First-principles data

RPBE gives ordinary Si–O bond in the vicinity of the interface of amorphous HfO₂ on amorphous SiO₂ (1.3 Å into the amorphous SiO2 from interface 1, total charge 0, reaction: Si-O + H2 → Si-H + H-O) (remark: one path at one site in one model; not checked against measurements) a forward barrier height of 3.86 eV.
rev-vdW-DF2 predicts that ZrCpCl adsorbed on Si-terminated ZrSi2(021) (axes c < a < b) has a shortest adsorbate-to-substrate Zr–Si bond distance of 2.62 Å, a shortest adsorbate-surface Zr-Zr bond length of 3.38 Å, a shortest adsorbate-to-substrate Cl–Zr bond distance of 2.71 Å, a largest Zr-C bond length inside the adsorbate of 2.53 Å, a d(C–C) in the adsorbate of 1.42 Å and a Zr-Cl bond length of the adsorbed species of 2.51 Å.
HSE06-D3(BJ) on r²SCAN+rVV10 geometries gives one Cl atom on free-standing monolayer h-BN with a divacancy (remark: r2SCAN+rVV10 missed the one such barrier measured; bonds of the sheet break open; only between two bound sites, not for getting free; leaving the opening costs more; partly strain, at r2SCAN+rVV10's lattice constant) an activation barrier for migration from the landing site through the 2D layer of 0.74 eV.
transition-state theory on ωB97M-V//r²SCAN+rVV10 gives tricarbonyl(trimethylenemethane)ruthenium adsorbed on a full inhibitor layer of aniline (bound by aniline + OH* → C6H6N* + H2O; 4.5 per nm²), less one molecule per cell, on a-Al₂O₃ (7.2 OH/nm²) (supercell area 1.11 nm², p_gas = 10 Pa) (remark: not checked against measurements; one patch of a glass that a learned potential made; the slab has a lower form; with estimated vibrations) a log10 θeq of the intact molecule at 250 °C, neglecting reactions of -9.1.